Simulation summary

BiNaTeSe in No. 160 (temperature: 300) was studied in Boltzmann equation in r²SCAN+rVV10, where its mean lattice thermal conductivity at 300 K by the Boltzmann equation in r2SCAN equals 1.30 W/(m K), its lattice thermal conductivity in its worst direction at 300 K by the Boltzmann equation in r2SCAN equals 0.82 W/(m K), its ratio of the best direction's lattice thermal conductivity to the worst's at 300 K by the Boltzmann equation in r2SCAN equals 1.86, its mean width of the phonons, as a share of their frequency, at 300 K by the Boltzmann equation in r2SCAN equals 5.15 % and its share of the lattice thermal conductivity that is tunnelling between modes at 300 K by the Boltzmann equation in r2SCAN equals 12.23 %.
Within hybrid DFT (HSE06), Al2Ca3Ge3O12 in No. 5 is found to have a theoretical band gap of 5.15 eV. When Al2Ca3Ge3O12 (garnet, Ia-3d) is measured, the optical gap is 6.0 eV (approximate, absorption edge near 210 nm, diffuse reflectance).